First-principles data

A two-dimensional structure of NbTe2 was studied in PBE, where its density of states within about 0.2 eV of the Fermi level equals 1.032 states/eV per atom.
Hf5CN4 (R-3m) (-0.8% biaxial strain in the (0001) plane) was studied in PBE, where its density of states within about 0.2 eV of the Fermi level equals 0.283 states/eV per atom, its energy relative to the unstrained cell equals 2.424 meV/atom and its mean in-plane stress, positive in tension equals -4.011 GPa.
PdNiGe (P4/nmm) (-1.5% biaxial strain in the (001) plane) was studied in PBE, where its density of states within about 0.2 eV of the Fermi level equals 0.185 states/eV per atom, its energy relative to the unstrained cell equals 4.774 meV/atom and its mean in-plane stress, positive in tension equals -3.790 GPa.
Within WC, ordered Ga0.75In0.25N (Pm-3m) is found to have a density of states within about 0.2 eV of the Fermi level of 0.071 states/eV per atom.
Within PBE+D3(BJ), AuGaSSe (Cm) (remark: doubtful) is found to have a density of states within about 0.2 eV of the Fermi level of 0.218 states/eV per atom.
AlPN2 (P-6m2) (on the lattice of AlBN2) was studied in r2SCAN+rVV10, where its density of states within about 0.2 eV of the Fermi level equals 0.295 states/eV per atom and its mean Fermi velocity equals 7.238 10⁵ m/s.
Heusler LaCu2In (-3% uniaxial strain along [111]) was studied in PBEsol, where its density of states within about 0.2 eV of the Fermi level equals 0.391 states/eV per atom, its mean Fermi velocity equals 5.152 10⁵ m/s, its energy relative to the unstrained cell equals 4.512 meV/atom and its uniaxial stress, positive in tension equals -2.655 GPa.
Within LDA, Fe4N (Pm-3m) (remark: doubtful) is found to have a density of states within about 0.2 eV of the Fermi level of 1.126 states/eV per atom and a spin polarisation near the Fermi level of 33.01 %.